DFT results

DFT-PBE predicts that F–Si–Si(O)(O)–H surface dimer (ε = −0.5%) has a ΔE(strain + steric) of 1.07 eV per dimer and an ionisation energy I of 5.23 eV.